Computed values

When the elementary step Ni(CO)₄* → Ni(CO)₃* + CO* on the Ni/Si termination of NiSi(111) in the presence of 5.2 preadsorbed Si atoms/nm² (slab area 1.16 × 10⁻¹⁴ cm² per cell) is calculated with RPBE//rev-vdW-DF2 (remark: this method puts whole depositions too far uphill; the surface itself rearranges; an adsorbed state may be short-lived), the reaction energy at infinite separation of the adsorbed species is -1.63 eV.

We ran r2SCAN+rVV10 on r2SCAN geometries on an extra Cu atom in amorphous Sc2O3 (charge +2, Fermi level at mid-gap, mean over cells' lowest sites) (remark: not checked against measurements; a learned potential made the glass) and found that its solution energy with bulk copper as the reference state is 1.41 eV and its insertion energy relative to an isolated Cu atom is -2.73 eV.

We ran r2SCAN-D4//ωB97X-D3(BJ) on the gas-phase electron-impact dissociative ionization e + CClI₂ → CI₂⁺ + Cl + 2e (remark: not checked against measurements) and found that its thermodynamic threshold (T = 0 K) is 11.16 eV.

We ran PBEsol on a lone Rh adatom at a square-microfaceted A step on Ru(0001) and found that its total-energy difference, adatom at the base of the step minus adatom on the terrace is -1.170 eV.

When AlH2Cp adsorbed on Al-terminated RuAl(100) is calculated with RPBE//rev-vdW-DF2 (remark: the same calculation in rev-vdW-DF2 missed its lab check on binding energies), the ΔG_ads (harmonic approximation, 200 °C, 10 Pa) is -0.18 eV, the ΔG_ads (harmonic approximation, 300 °C, 10 Pa) is 0.11 eV and the ΔG_ads (harmonic approximation, 400 °C, 10 Pa) is 0.39 eV.

When the reaction Mo(CO)6 → Mo(CO)5* + CO at a full inhibitor layer of acetylacetone (enol) (bound by Hacac + NH2* → C5H7O2* + NH3; 3.4 per nm²), less one molecule per cell, on amorphous Si₃N₄ with 4.3 NH₂ and 4.3 NH per 100 Å² of surface (1.16 nm² of surface per supercell) is calculated with HSE06-D3(BJ)//r2SCAN+rVV10 (remark: not checked against measurements; from a constrained structure, not a true saddle; its edge-sharing tetrahedra may be unusually reactive; one patch of a glass that a learned potential made; the slab has a lower form), the ΔE‡ relative to the separated reactants is 1.48 eV, the E_TS − E_IS, with the adsorbed state as initial state (IS) is 2.10 eV and the shift of the transition-state energy by the inhibitor, inhibited less uninhibited surface, each at its best site is 0.99 eV.

We ran r²SCAN on the (110) surface of BN (space group F-43m) (19.1 Å slab, relaxed in the 1×1 cell, cut between atomic planes 1.28 Å apart, with B and N outermost on both sides) (remark: may be a surface state) and found that its ionization potential (IP) of the highest occupied state is 6.90 eV.

We ran r2SCAN+rVV10 on HfCl4 adsorbed on a full inhibitor layer of hexanethiol (bound by HexSH → C6H13S* + ½ H2; 6.1 per nm²) on clean copper (111) surface (1.48 nm² of surface per supercell) and found that its closest approach of the molecule's Hf to any inhibitor H atom is 2.91 Å, its Hf height of the precursor above the pristine layer's top heavy atom is 3.7 Å and its Bader net charge of the adsorbate is -0.02 e.

We ran BEEF-vdW on rescaled rev-vdW-DF2 geometries on subsurface interstitial O under the Al(111) surface (2.0 O atoms/nm², most stable site up to 2.15 Å deep) (remark: the same calculation in rev-vdW-DF2 missed its lab check on pure metals) and found that its absorption energy (O referenced to gas-phase H₂O − H₂, negative = exothermic) is -1.12 eV and its energy relative to adsorbed O is 0.84 eV.

We ran ωB97M-V//ωB97X-D3(BJ) on the product complex of the gas-phase ligand exchange Rh(CH2CHCH2)3 + AlH3 → RhH(CH2CHCH2)2 + AlH2(CH2CHCH2) (singlet) (remark: not checked against measurements) and found that its enthalpy relative to the separated reactants at 298 K is -155.2 kJ/mol.

We ran r²SCAN on amorphous In-Zn-O (In:Zn = 1:5) containing one interstitial O₂ molecule (charge 0, as a triplet O2 molecule, with O bonded to Zn at 2.27 Å, and O bonded to Zn at 2.34 Å, Zn at 2.50 Å) (remark: a learned potential made the glass) and found that its d(O–O) is 1.232 Å, its highest harmonic wavenumber of the defect with the host atoms frozen is 1370 cm^-1 and its Bader charge averaged over those O atoms is -0.14 e.

When the reaction Si2H6* → SiH3SiH2* + H* on Si-terminated C49-TiSi2(021) (axes a < c < b) is calculated with r2SCAN+rVV10//rev-vdW-DF2 (remark: not checked against measurements), the reaction energy at infinite separation of the adsorbed species is -1.38 eV.

When an In atom (neighbours O at 2.00, 2.05, 2.07 and 2.11 Å; nearest metal In at 3.16 Å; 2.55 Å from the defect) at interstitial H (charge +1; as a hydroxyl; nearest metals In at 2.6 Å, In at 2.7 Å, Ga at 2.8 Å, In at 2.8 Å and Ga at 2.9 Å) in a-In-Ga-O (cation ratio In:Ga = 1:1) is calculated with r²SCAN (remark: not checked against measurements; a learned potential made the glass; without the cell's charged background, about 0.2 eV higher per unit of positive charge; with the core hole its sign may differ), the initial-state In 1s binding energy relative to the average for indium in the defect-free film is 0.08 eV and the initial-state In 1s core-level shift (CLS) from the same atom's binding energy in the pristine structure is 0.57 eV.

We ran rev-vdW-DF2 on an adlayer of Cp on Rh(211) (1.07 nm² cell) and found that its Φ at 0.9 adsorbates per nm² is 4.51 eV, its average QTAIM (Bader) charge per adsorbate at 0.9 nm⁻² is -0.14 e, its Φ at 1.9 adsorbates per nm² is 4.09 eV, its average QTAIM (Bader) charge per adsorbate at 1.9 nm⁻² is -0.20 e, its Φ at 2.8 adsorbates per nm² is 3.91 eV and its average QTAIM (Bader) charge per adsorbate at 2.8 nm⁻² is -0.23 e.

We ran scalar-relativistic Hartree-Fock on a two-atom system of uncharged Nb and Cs in free space (lowest state found, head-on (180° c.m. scattering), c.m. energies) (remark: not checked against measurements) and found that its r_min at 1 eV is 2.700 Å, its r_min at 3 eV is 2.286 Å, its r_min at 10 eV is 1.933 Å, its r_min at 30 eV is 1.616 Å, its r_min at 100 eV is 1.285 Å and its r_min at 300 eV is 0.990 Å.

When interstitial Ti in monoclinic HfO2 (space group P21/c) (charge -1, spin 1/2, about C1 symmetry, nucleus: Ti with 6 O at 2.05 to 2.64 Å and 3 Hf at 2.51 to 2.79 Å, part of the defect and with the most spin) is calculated with HSE06, the N↑ − N↓ in the atom's Voronoi cell is 0.475 electrons, the s contribution to the site's PAW-sphere spin magnetisation is 0.010 electrons, the p-orbital spin population in the atom's PAW sphere is 0.029 electrons and the d contribution to the site's PAW-sphere spin magnetisation is 0.361 electrons.